Calculated properties

We ran MACE-MPA-0 (machine-learned potential) on SmCuSn (#186) and found that its formation enthalpy is -0.61 eV atom⁻¹. We ran GGA-PBEsol on HfTiSi₄ (#38) and found that its a is 3.598 Å, its cell length b is 3.585 Å, its c-axis length is 13.88 Å, its volumetric mass density is 6.284 g/cm3 and its average nearest-neighbor distance is 2.521 Å. We ran GGA-PBEsol on WIr (#221) (in the unit cell of WAg) and found that its average nearest-neighbor distance is 2.750 Å and its mean bond length between the Ir site and its 8 nearest neighbours is 2.750 Å. We ran r²SCAN on GeSi₂O₆ (#21) (uniaxially strained by +0.5% along [100]) and found that its strain energy Es is 0.144 meV atom⁻¹ and its uniaxial tensile stress (negative in compression) is 0.634 GPa. We ran MACE-MPA-0 (machine-learned potential) on AgAuCuBi (#156) and found that its formation enthalpy is 0.23 eV atom⁻¹. We ran LDA on NiAgCu₂ (#3) and found that its cell volume per atom is 12.2 Å^3/atom. When SrAl₂TiO₆ (#123) is calculated with optB88-vdW (remark: doubtful: it includes the strain energy of another functional's geometry), the formation enthalpy is -2.99 eV atom⁻¹. We ran mBJ on Ba₃Ti₂SnO₉ (#65) and found that its electron effective mass is 2.27 mₑ. We ran LDA on fluorite HfO₂ and found that its mh* (harmonic average over directions) is 0.713 mₑ. We ran GGA-PBEsol on In₈P₇As (#42) (-1% (001) biaxial strain) and found that its cell volume per atom is 25.5 Å^3/atom. Measurements on unstrained SiO2 (phase not stated) find a band gap of 9.0 eV (indirect). We ran PBE0@PBE on SiO2 (Ima2) (+1% biaxial strain in the (001) plane) and found that its calculated band-gap energy is 8.15 eV. We ran GGA-PBE on TaWS₃Te (#156) and found that its DOS near EF (about ±0.2 eV) is 0.424 states/eV per atom. When TiMg (#166) is calculated with r2SCAN+rVV10 (remark: doubtful: it includes the strain energy of another functional's geometry), the formation enthalpy is 0.21 eV atom⁻¹. When In₈TeSeS₆ (#8) is calculated with r²SCAN, the calculated band-gap energy is 1.54 eV. We ran GGA-PBE on AgLi₂F₃ (#139) and found that its electron effective mass is 0.71 mₑ. We ran r2SCAN+rVV10 on TiWAl₂Co₂ (#6) and found that its DOS near EF (about ±0.4 eV) is 0.990 states/eV per atom.